According to r2SCAN, a (100) slab of palladium selenide Pd11Se10 (space group P4/mmm) (remark: on the PdSe4 side of (100), next to Pd) has a r²SCAN barrier height Eb for dissociative chemisorption of gaseous CH4 of 1 eV, a r2SCAN CH4* dissociation barrier of 1.11 eV, a CH4 dissociation TS energy (r2SCAN) of 1.00 eV and a r2SCAN dissociative adsorption energy of CH4 (adjacent fragments) of 0.80 eV.

According to r2SCAN, a (211) slab of calcium tin oxide Ca6SnO8 (space group Fm-3m) (remark: on (211), C next to Ca, H to Ca and O) has a r²SCAN barrier height Eb for dissociative chemisorption of gaseous CH4 of 0.07 eV, a r2SCAN CH4* dissociation barrier of 0.38 eV and a CH4 dissociation TS energy (r2SCAN) of 0.07 eV.

According to r2SCAN, a (110) slab of palladium telluride Pd3Te (space group I-4) (remark: on (110), next to Pd) has a r²SCAN barrier height Eb for dissociative chemisorption of gaseous CH4 of 1.27 eV, a r2SCAN CH4* dissociation barrier of 1.35 eV, a CH4 dissociation TS energy (r2SCAN) of 1.27 eV and a r2SCAN dissociative adsorption energy of CH4 (adjacent fragments) of 1.06 eV.

At the r2SCAN level, a (01-12) slab of Nd4O5Se (space group P-3m1) (remark: on (01−12), C next to Nd, H to Nd and O) shows a r²SCAN barrier height Eb for dissociative chemisorption of gaseous CH4 of 0.52 eV, a r2SCAN CH4* dissociation barrier of 0.72 eV and a CH4 dissociation TS energy (r2SCAN) of 0.52 eV.

According to r2SCAN, a (001) slab of Y-Th-Sc compound Y5Th2Sc2 (space group Cmcm) (remark: on (001), next to Sc and Y) has a r²SCAN barrier height Eb for dissociative chemisorption of gaseous CH4 of 0.64 eV and a CH4 dissociation TS energy (r2SCAN) of 0.64 eV.

At the r2SCAN level, a (211) slab of alpha-RhBi4 (remark: on (211), next to Rh) shows a r²SCAN barrier height Eb for dissociative chemisorption of gaseous CH4 of 0.73 eV, a r2SCAN CH4* dissociation barrier of 0.92 eV, a CH4 dissociation TS energy (r2SCAN) of 0.73 eV and a r2SCAN dissociative adsorption energy of CH4 (adjacent fragments) of 0.49 eV.

At the r2SCAN level, a (201) slab of calcium platinum arsenide CaPt2As (space group Pnma) (remark: on (201), next to Pt) shows a r²SCAN barrier height Eb for dissociative chemisorption of gaseous CH4 of 1.09 eV, a r2SCAN CH4* dissociation barrier of 1.31 eV and a CH4 dissociation TS energy (r2SCAN) of 1.09 eV.

At the r2SCAN level, a (101) slab of hafnium niobium copper silicide Hf2Nb3CuSi3 (space group Pnma) (remark: on (101), next to Hf and Nb) shows a r²SCAN barrier height Eb for dissociative chemisorption of gaseous CH4 of 0.41 eV, a r2SCAN CH4* dissociation barrier of 0.68 eV, a CH4 dissociation TS energy (r2SCAN) of 0.41 eV and a r2SCAN dissociative adsorption energy of CH4 (adjacent fragments) of -0.22 eV.

According to r2SCAN, the (0001) surface of Mg2RhCu3 (space group R-3m) (remark: on the Mg side of (0001), next to Rh) has a r²SCAN barrier height Eb for dissociative chemisorption of gaseous CH4 of 0.64 eV, a r2SCAN CH4* dissociation barrier of 0.74 eV and a CH4 dissociation TS energy (r2SCAN) of 0.64 eV.

At the r2SCAN level, a (111) slab of Y-Ru-Cu compound Y2RuCu (space group Fm-3m) (remark: on (111), C next to Y, H to Ru and Y) shows a r²SCAN barrier height Eb for dissociative chemisorption of gaseous CH4 of 0.73 eV, a r2SCAN CH4* dissociation barrier of 0.93 eV, a CH4 dissociation TS energy (r2SCAN) of 0.73 eV and a r2SCAN dissociative adsorption energy of CH4 (adjacent fragments) of -0.20 eV.

At the r2SCAN level, the (001) surface of Na17CaMg18IrBi17 (space group P4mm) (remark: on the Na side of (001), next to Ir) shows a r²SCAN barrier height Eb for dissociative chemisorption of gaseous CH4 of 0.47 eV, a r2SCAN CH4* dissociation barrier of 0.56 eV, a CH4 dissociation TS energy (r2SCAN) of 0.47 eV and a r2SCAN dissociative adsorption energy of CH4 (adjacent fragments) of -0.60 eV.

According to r2SCAN, a (130) slab of calcium scandium oxide CaSc2O4 (space group Cmcm) (remark: on (130), C next to Sc, H to O and Sc) has a r²SCAN barrier height Eb for dissociative chemisorption of gaseous CH4 of 0.99 eV, a r2SCAN CH4* dissociation barrier of 1.13 eV and a CH4 dissociation TS energy (r2SCAN) of 0.99 eV.

According to r2SCAN, a (10-10) slab of Y-Zr-Sn compound Y3Zr2Sn3 (space group P63/mcm) (remark: on the Y side of (10−10), next to Y and Zr) has a r²SCAN barrier height Eb for dissociative chemisorption of gaseous CH4 of 0.21 eV, a r2SCAN CH4* dissociation barrier of 0.44 eV, a CH4 dissociation TS energy (r2SCAN) of 0.21 eV and a r2SCAN dissociative adsorption energy of CH4 (adjacent fragments) of -0.96 eV.

According to r2SCAN, a (114) slab of Zr-Ni-In-Ga compound ZrNi8InGa6 (space group P4/mmm) (remark: on (114), C next to Zr, H to Ni and Zr) has a r²SCAN barrier height Eb for dissociative chemisorption of gaseous CH4 of 0.55 eV, a r2SCAN CH4* dissociation barrier of 0.86 eV, a CH4 dissociation TS energy (r2SCAN) of 0.55 eV and a r2SCAN dissociative adsorption energy of CH4 (adjacent fragments) of -0.16 eV.

At the r2SCAN level, the (111) surface of La7Nb (space group Fm-3m) (remark: on the La3Nb side of (111), next to La) shows a r²SCAN barrier height Eb for dissociative chemisorption of gaseous CH4 of 0.63 eV, a r2SCAN CH4* dissociation barrier of 0.74 eV and a CH4 dissociation TS energy (r2SCAN) of 0.63 eV.

At the r2SCAN level, a (10-14) slab of titanium tantalum nitride TiTaN2 (space group R-3m) (remark: on (10−14), C next to Ta, H to N and Ta) shows a r²SCAN barrier height Eb for dissociative chemisorption of gaseous CH4 of 1.12 eV, a r2SCAN CH4* dissociation barrier of 1.26 eV and a CH4 dissociation TS energy (r2SCAN) of 1.12 eV.